First-principles data

- In$_{3}$P$_{2}$Sb (space group Cm, #8): r²SCAN0 (remark: doubtful) computed largest spacing between adjacent energy levels near the Fermi level 1.082 eV, computed energy gap between occupied and unoccupied states 1.082 eV
- davemaoite (monocalcium silicate) (space group Pm$\bar{3}$m, #221), rhodium substituting for calcium, 1 in 8: DFT-HSE06 (remark: doubtful) computed largest spacing between adjacent energy levels near the Fermi level 2.827 eV
- InBiO$_{4}$ (space group P2/c, #13): DFT-HSE06 computed largest spacing between adjacent energy levels near the Fermi level 1.291 eV, computed energy gap between occupied and unoccupied states 1.291 eV
- LiNO3 (space group C2/c), F substituting for O, 1 in 18: PBE0@PBE computed largest spacing between adjacent energy levels near the Fermi level 3.856 eV, computed energy gap between occupied and unoccupied states 3.856 eV, total magnetization of the cell 1 μB, largest on-site spin moment 0.199 μB
- tetragonal scheelite BiVO4 (space group I41/a), Sb substituting for V, 1 in 4: B3PW91 computed largest spacing between adjacent energy levels near the Fermi level 3.696 eV, computed energy gap between occupied and unoccupied states 3.696 eV
- In$_{2}$MnZr$_{2}$S$_{6}$ (space group C2/m, #12), neutral zirconium vacancy, 33-atom cell: DFT-HSE06 (remark: not the ground state) computed largest spacing between adjacent energy levels near the Fermi level 0.471 eV, computed energy gap between occupied and unoccupied states 0.317 eV, total magnetization of the cell 11 μB, largest on-site spin moment 4.479 μB
- Ag$_{4}$TiSe$_{4}$ (space group I$\bar{4}$2m, #121): evGW0@PBEsol computed largest spacing between adjacent energy levels near the Fermi level 1.608 eV, computed energy gap between occupied and unoccupied states 1.608 eV
- MgZnSe2 (space group Cm): DFT-HSE06 computed largest spacing between adjacent energy levels near the Fermi level 2.914 eV, computed energy gap between occupied and unoccupied states 2.914 eV
- Ga$_{4}$Al$_{6}$P$_{5}$Sb$_{5}$ (space group P1, #1), neutral antimony vacancy (site 3 of 5), 40-atom cell: r²SCAN+D4 (remark: doubtful) computed largest spacing between adjacent energy levels near the Fermi level 0.278 eV
- WMo$_{2}$S$_{3}$Se$_{3}$ (space group P3m1, #156), neutral sulfur on the molybdenum site (next to 3 S and 3 Se), 36-atom cell: HSE06+D3(BJ) (remark: doubtful) computed largest spacing between adjacent energy levels near the Fermi level 0.324 eV, total magnetization of the cell 2 μB
- TiGeO$_{4}$ (space group P2$_{1}$2$_{1}$2, #18), neutral titanium on the germanium site, 24-atom cell: EV93 computed largest spacing between adjacent energy levels near the Fermi level 2.437 eV, computed energy gap between occupied and unoccupied states 2.437 eV
- trilead tetraoxide (space group Pbam, #55), tellurium substituting for lead (site 1 of 2), 16.7% Te: r²SCAN+SOC computed largest spacing between adjacent energy levels near the Fermi level 0.602 eV, computed energy gap between occupied and unoccupied states 0.602 eV [measured: undoped Pb3O4 (red lead, P42/mbc): band gap = 2.25 eV]
- CsRb$_{2}$BiF$_{6}$ (space group R3, #146): M06-2X computed largest spacing between adjacent energy levels near the Fermi level 8.707 eV, computed energy gap between occupied and unoccupied states 8.707 eV
- chalcopyrite magnesium silicon diphosphide: DFT (LDA) computed largest spacing between adjacent energy levels near the Fermi level 1.207 eV, computed energy gap between occupied and unoccupied states 1.207 eV [measured: band gap = 2.03 eV (chalcopyrite)]
- double perovskite Ba2CdWO6, neutral Ba vacancy, 30-atom cell: DFT-HSE06 computed largest spacing between adjacent energy levels near the Fermi level 3.304 eV, computed energy gap between occupied and unoccupied states 0.584 eV, total magnetization of the cell 2 μB, largest on-site spin moment 0.541 μB
- TiSi$_{2}$C$_{3}$ (space group Cm, #8), neutral carbon vacancy (site 2 of 6), 48-atom cell: evGW0@r²SCAN computed largest spacing between adjacent energy levels near the Fermi level 0.673 eV, computed energy gap between occupied and unoccupied states 0.673 eV
- Pb$_{2}$CdS$_{3}$ (space group P$\bar{3}$m1, #164), neutral cadmium vacancy, 24-atom cell: SCAN computed largest spacing between adjacent energy levels near the Fermi level 0.853 eV, computed energy gap between occupied and unoccupied states 0.000 eV
- Al2AsSb (space group Pmm2), Se substituting for Sb (site 1 of 2), 1 in 12: DFT-PBEsol computed largest spacing between adjacent energy levels near the Fermi level 0.626 eV, computed energy gap between occupied and unoccupied states 0.000 eV
- Hf4ZrSSe9 (space group P3m1): DD-RSH-CAM computed largest spacing between adjacent energy levels near the Fermi level 1.126 eV, computed energy gap between occupied and unoccupied states 1.126 eV
- Cs3KAg2Sb2 (space group Pm): DFT-HSE06 computed largest spacing between adjacent energy levels near the Fermi level 1.625 eV, computed energy gap between occupied and unoccupied states 1.625 eV
- Ba4CoTaO8 (space group Cmmm): PBE0 (remark: doubtful) computed largest spacing between adjacent energy levels near the Fermi level 3.570 eV
- Cs$_{2}$PtH$_{4}$ (space group P4$_{2}$/mnm, #136): DD-r²SCANH computed largest spacing between adjacent energy levels near the Fermi level 5.802 eV, computed energy gap between occupied and unoccupied states 5.802 eV
- WMo$_{4}$S$_{4}$Se$_{6}$, freestanding sheet: DFT-HSE06 computed largest spacing between adjacent energy levels near the Fermi level 2.058 eV, computed energy gap between occupied and unoccupied states 2.058 eV
- pyrope garnet Mg$_{3}$Al$_{2}$Si$_{3}$O$_{12}$, neutral aluminum on the silicon site, 80-atom cell: DFT-HSE06 computed largest spacing between adjacent energy levels near the Fermi level 6.603 eV, computed energy gap between occupied and unoccupied states 0.173 eV, total magnetization of the cell 1 μB, largest on-site spin moment 0.146 μB [measured: undoped Mg3Al2Si3O12 (pyrope, Ia-3d): band gap = 8.7 eV (300 K, normal-incidence specular reflectance)]